First-principles data

According to PW91, monoclinic Rb2B2SeS5 (#4) (remark: doubtful: it includes the strain energy of another functional's geometry) has an energy of mixing from RbBSe3 and RbBS3 in the P21/c structure of -6.337 meV/atom.